Computed values

With GFN1-xTB (tight binding), we obtain for SiGe (space group P-4m2) (+0.5% biaxial strain in the (100) plane) an energy relative to the unstrained structure of 0.528 meV atom⁻¹ and an average in-plane normal stress (+ tensile, − compressive) of 0.727 GPa.